With r²SCAN+D3(BJ), we obtain for the (100) face of CaAg2SiSe4 (space group I222, orthorhombic) (thickness t = 10.6 Å) (remark: doubtful: the cells may differ in a second way, such as a distortion that only some of them made, so their differences needn't come from the stated change) a surface energy of 0.38 J m-2.
With r²SCAN+rVV10, we obtain for the (010) face of CaNi2P4 (space group Fddd, orthorhombic) (thickness t = 6.9 Å) a surface energy of 1.26 J m-2.
Calculations on the (11-20) face of Cr2WMoN4 (space group P-6m2, hexagonal) (thickness t = 4.2 Å) with r2SCAN (remark: doubtful: the cells may be in different spin or electronic states, so their differences needn't come from the stated change) yield a surface energy of 2.72 J m-2.
With SevenNet-l3i5 (machine-learned potential), we obtain for the (010) face of alpha-PbO2-type magnesium difluoride (thickness t = 5.6 Å) a surface energy of 0.66 J m-2.
Calculations on the (11-20) face of Hf3NbN4 (space group R-3m, rhombohedral) (thickness t = 7.9 Å) with optPBE-vdW (remark: doubtful: it includes the strain energy of another functional's geometry) yield a surface energy of 2.75 J m-2.
Calculations on the (100) surface of SrAg2Zn2 (space group P4/nmm) (6.7 Å film) with HISS (remark: doubtful: it includes the strain energy of another functional's geometry) yield a surface energy of 0.71 J m-2.
Calculations on the (001) face of silver metaborate (AgBO2) (space group C2/c, monoclinic) (thickness t = 5.7 Å) with r2SCAN yield a surface energy of 0.69 J m-2.
With PBEsol, we obtain for the (11-20) face of Co3Cu (space group R-3m, rhombohedral) (thickness t = 3.7 Å) a surface energy of 2.65 J m-2.
Calculations on the (010) face of Pb5SSe3Te (space group Cm, monoclinic) (thickness t = 4.3 Å) with LDA (remark: doubtful: it includes the strain energy of another functional's geometry) yield a surface energy of 0.33 J m-2.
Calculations on the (10-10) surface of FrICl2 (space group R-3m) (10.9 Å film) with PET-MAD-S 1.6+D3(BJ) (machine-learned potential) yield a surface energy of 0.28 J m-2.
Calculations on the (100) face of NbRu3 (space group I4/mmm, tetragonal) (thickness t = 3.8 Å) with r2SCAN yield a surface energy of 2.81 J m-2.
Calculations on the (110) face of TiTaMoAl (space group P4mm, tetragonal) (thickness t = 4.6 Å) with PET-MAD-S 1.6 (machine-learned potential) yield a surface energy of 2.32 J m-2.
With PBEsol+SOC, we obtain for the (101) face of NdCoAsO (space group P4/nmm, tetragonal) (thickness t = 3.5 Å) a surface energy of 1.13 J m-2.
With r2SCAN, we obtain for the (100) face of RhPdAs (space group P4/nmm, tetragonal) (thickness t = 7.7 Å) a surface energy of 1.35 J m-2.
Calculations on the (10-10) face of SrPd2Al (space group R-3m, rhombohedral) (thickness t = 10.0 Å) with optPBE-vdW (remark: doubtful: it includes the strain energy of another functional's geometry) yield a surface energy of 1.17 J m-2.
Calculations on the (0001) face of Fe4Co3 (space group R-3m, rhombohedral) (thickness t = 5.7 Å) with MEAM (force field) yield a surface energy of 2.59 J m-2.
Calculations on the (100) face of RbTl2F7 (space group Cmmm, orthorhombic) (thickness t = 6.9 Å) with r2SCAN yield a surface energy of 0.32 J m-2.
With PBEsol, we obtain for the (11-20) face of Co4Pt2Cu (space group R-3m, rhombohedral) (thickness t = 3.9 Å) a surface energy of 2.37 J m-2.
With PET-OMat-S (machine-learned potential), we obtain for the (001) surface of SrFeN2 (space group P21/c) (12.3 Å film) a surface energy of 0.88 J m-2.
With PET-OMat-S (machine-learned potential), we obtain for the (100) face of SrZnSb2 (space group I4/mmm, tetragonal) (thickness t = 4.4 Å) a surface energy of 0.39 J m-2.
With MACE-MPA-0 (machine-learned potential), we obtain for the (001) face of MgY6Ru5 (space group Immm, orthorhombic) (thickness t = 14.4 Å) a surface energy of 1.27 J m-2.
Calculations on the (010) face of Y2PdGa2 (space group C2/m, monoclinic) (thickness t = 6.4 Å) with BEEF-vdW (remark: doubtful: it includes the strain energy of another functional's geometry) yield a surface energy of 1.33 J m-2.
With r2SCAN, we obtain for the (100) surface of InGa4As5 (space group I-4m2) (8.1 Å film) a surface energy of 0.66 J m-2.
With HSE06, we obtain for the (010) face of Bi2InS4Cl (space group C2/m, monoclinic) (thickness t = 7.8 Å) a surface energy of 0.21 J m-2.